Q: What does harmonic free energies on optB88-vdW//rev-vdW-DF2 give for an overlayer of Br atoms on the mixed Mo/Si termination of tetragonal MoSi₂(110) (1.25 nm² surface supercell) (remark: not checked against measurements; rough, and ignores reactions; a lower bound, as no denser layer was counted)?
A: The θeq at 200 °C and 10 Pa Br₂ is 8.8 per nm², the θeq at 300 °C and 10 Pa Br₂ is 7.2 per nm² and the θeq at 400 °C and 10 Pa Br₂ is 7.2 per nm².

Task: estimate the r2SCAN+rVV10 on rescaled rev-vdW-DF2 geometries result for stepped Mo(321) with one top-plane Mo atom replaced by N (N moves off-site on relaxation) (remark: the same calculation in rev-vdW-DF2 missed its lab check on pure metals; metastable, as the impurity lies lower away from the site).
Answer: substitutional impurity formation energy (μ_N set by gaseous NH₃ minus 3/2 H₂, μ_Mo by bulk solid Mo) -0.37 eV and ΔE_seg (this site minus the equivalent site at 4.0 Å depth) -2.97 eV

Task: estimate the transition-state theory on r2SCAN+rVV10 result for HfCl4 adsorbed on a full inhibitor layer of butyltrihydroxysilane (bound by Si(nBu)(OH)3 + H* → SiC4H11O2* + H2O; 2.8 per nm²) on amorphous SiO2 with 4.1 OH per nm² (1.45 nm² cell) (remark: not checked against measurements; one patch of a glass that a learned potential made; the slab has a lower form; with estimated vibrations).
Answer: Arrhenius parameter Ea of molecular desorption at 250 °C 1.64 eV, log10 of the desorption prefactor of the molecularly adsorbed species in s⁻¹ at 250 °C 17.4, log10 of the rate coefficient for molecular desorption in s⁻¹ at 150 °C -2.1, log10 of the rate coefficient for molecular desorption in s⁻¹ at 250 °C 1.6 and log10 of the rate coefficient for molecular desorption in s⁻¹ at 350 °C 4.2

Q: What does HSE give for niobium replacing boron in h-BN (remark: less sure for a partly filled d or f shell; the host's gap may be too narrow)?
A: The (1-/2-) level relative to the valence band maximum is 5.12 eV and the (1-/2-) level's depth below the conduction band minimum is 0.39 eV.